Simulation summary

## TiRh₄Zn₂Ge (P4/mmm, tetragonal)
PBEsol results
calculated band gap: 0.00 eV

## Al2TaC2 (Immm), at 4.5 GPa
HSE06 results
calculated band gap: 0.00 eV

## In2AgAu3Sn3 (P3m1)
HSE06 results
calculated band gap: 0.00 eV

## Nb₂Cu (P6₃/mmc, hexagonal), at 20 GPa
SCAN results
calculated band gap: 0.00 eV

## TlGaF₆ (R-3, rhombohedral), +3% biaxial strain in the (0001) plane, other dimensions held
GW (G0W0@HSE06) results
calculated band gap: 6.73 eV

## FrKNaAs (P-3m1, trigonal)
HSE06 results
calculated band gap: 0.29 eV

## YMn2Ga2 (I4/mmm)
PBEsol results
remark: not the ground state
calculated band gap: 0.00 eV

## K2MnCl4Br2 (I4/mmm), +2.4% uniaxial strain along [001], other dimensions held
WC results
calculated band gap: 0.69 eV

## Pb₂CdSnS₄ (Pmm2, orthorhombic)
HSE06 results
calculated band gap: 0.15 eV

## PuRh2Si2 (I4/mmm), +3% biaxial strain in the (100) plane, other dimensions held
PBEsol results
remark: not the ground state
calculated band gap: 0.00 eV

## lead sulphide (PbS) (Pm-3m, cubic), at 6 GPa
HSE06 results
calculated band gap: 0.00 eV
experimental value: PbS (rock salt) at ambient pressure: band gap 0.4 eV (end member of PbS-SrS alloy series)

## LuInO₃ (R3c, rhombohedral)
TASK results
calculated band gap: 4.07 eV